With GGA-PBEsol, we obtain for Ca2LaNi [P4mm] (remark: without LO-TO splitting) a highest zone-center phonon frequency of 173 cm-1.
With Stillinger-Weber (force field), we obtain for ordered Cd0.6Zn0.4Se0.4Te0.6 [R3m] (+1.5% biaxial strain parallel to (0001), zero out-of-plane strain) (remark: without LO-TO splitting) a highest zone-center phonon frequency of 286 cm-1.
Calculations on CN2OS2 [P212121] (at 1 GPa) with HSE06+D3(BJ) (remark: without LO-TO splitting) yield a highest zone-center phonon frequency of 2286 cm-1.
With PET-OMat-S (machine-learned potential), we obtain for MgYSn2 [P4/mmm] (+0.75% [001]/[110] shear strain) (remark: without LO-TO splitting) a highest zone-center phonon frequency of 203 cm-1.